Computed values

According to HSE06, Si substituting for Al (site 4 of 5) in Al₅AsGaP₅ (P3m1, #156) (substituted fraction x = 1/20) (remark: doubtful) has a net spin magnetic moment per cell of 0.500 μ_B and a maximum local spin moment of 0.007 μ_B. According to MACE-MPA-0 (machine-learned potential), Co₂Cu₅Ni₃Pt₆ (C2, #5) (remark: doubtful: the cell and its end members may not have kept one structure) has a mixing enthalpy with respect to Imm2 CoPt₃Ni₄ and Imm2 CoPt₃Cu₄ of 1.113 meV/atom. At the r2SCAN+SOC level, the AlLiMoOs(1 1 0) surface (F4̄3m, #216) (4.3 Å thick film) shows a work function of 3.77 eV. According to BLYP, the HLaS₂(1 1 0) surface (P2₁/m, #11) (10.1 Å thick film) has an electron affinity (EA) of 1.51 eV. According to PBEsol, the (010) surface of Ag3Zn3Al2 (C2/m) (9.1 Å film) has a surface energy γ of 0.86 J m⁻². At the HISS level, As substituting for Se (next to 3 W) in ReSe₄Te₄W₃ (Imm2, #44) (25% As-doped) shows a DOS near EF (about ±0.4 eV) of 0.303 states/eV per atom. According to SOGGA, Hf3Co4Ge2Si2 (Immm) has a DOS near EF (about ±0.4 eV) of 0.654 states/eV per atom. At the PET-MAD-S 1.6 (machine-learned potential) level, AsNbP₂Ta₂ (Amm2, #38) shows a V/N of 16.4 Å^3/atom. According to r2SCAN, the CrNb₄Si₃(1 0 1) surface (I4/mcm, #140) (4.4 Å thick film) has a DOS near EF (about ±0.2 eV) of 0.688 states/eV per atom. At the r2SCAN level, the AgAsO₃(101̄1) surface (R3̄, #148) (12.4 Å thick film) shows an ionisation energy of 6.61 eV. According to HSE06, the AuGaMg₂Se₄(1 0 0) surface (I4̄2m, #121) (14.8 Å thick film) has an ionisation energy of 6.62 eV. According to HSE06, Ge substituting for Sb (site 2 of 3) in In2Al2PSb3 (P1) (1 in 12) (remark: doubtful: it includes the strain energy of another functional's geometry) has a substitutional energy of 1.13 eV. According to LDA, As substituting for P (site 1 of 3) in Ce₂Fe₁₂P₇ (P6̄, #174) (substituted fraction x = 1/14) (remark: doubtful: it includes the strain energy of another functional's geometry) has a substitutional energy of 1.68 eV. According to r2SCAN, the Ge₂NaO₆Sc(0 0 1) surface (C2/c, #15) (5.3 Å thick film) has a surface energy γ of 1.28 J m⁻². According to HSE06, O substituting for N (next to 3 Ta and 3 V) in Ta2NbVN4 (P-6m2) (1 in 16) (remark: doubtful: it includes the strain energy of another functional's geometry) has a substitutional energy of -0.84 eV. According to r2SCAN, Nb₁₃Ti₃ (Amm2, #38) has an a-axis lattice constant of 6.593 Å, a lattice parameter b of 9.289 Å and a c-axis lattice parameter of 9.329 Å. According to HSE06, the Ba₂S₃Sr(1 0 0) surface (Immm, #71) (11.0 Å thick film) has an average nearest-neighbour interatomic distance of 3.007 Å, a separation of the film's two opposite outermost atomic planes of 8.794 Å and a shortest interatomic distance of 2.871 Å. According to HSE06, Fe₆Ge₂Si (P6̄2m, #189) has a DOS near EF (about ±0.2 eV) of 0.334 states/eV per atom, a spin polarization ratio near the Fermi energy of -18.48 % and a maximum local spin moment of 2.895 μ_B. At the HSE06 level, a neutral Y vacancy (13-fold site) in Y6RhIn2 (P-62m) (27-atom cell, from the pure elements) (remark: doubtful: it includes the strain energy of another functional's geometry) shows a defect formation enthalpy ΔHf of 1.98 eV. At the DD-RSH-CAM level, a neutral Al vacancy in GaAlS3 (Cmc21) (30-atom cell) shows a calculated largest energy gap near the Fermi level of 2.423 eV, a calculated gap between the highest occupied and lowest unoccupied levels of 0.735 eV, a net spin magnetic moment per cell of 3 μ_B and a maximum local spin moment of 0.579 μ_B. According to r2SCAN+rVV10, a neutral interstitial H atom in NiPd₇ (Fm3̄m, #225) (32-site supercell, μ_Ni at the Ni-rich limit) has a defect formation enthalpy ΔHf of -0.06 eV. According to HSE06, a neutral Co vacancy (7-fold site) in Ta4Co5Sb5 (I-4) (28-atom cell) has a calculated largest energy gap near the Fermi level of 0.959 eV and a calculated gap between the highest occupied and lowest unoccupied levels of 0.000 eV. At the TM level, neutral Pd on the Tl site in PdTlY (P31m, #157) (27-site supercell) shows a DOS near EF (about ±0.4 eV) of 0.637 states/eV per atom. According to AM05, Au substituting for Co in Co₂Si₂Zr (I4/mmm, #139) (substituted fraction x = 1/10) (remark: doubtful: it includes the strain energy of another functional's geometry) has a substitutional energy of 1.63 eV.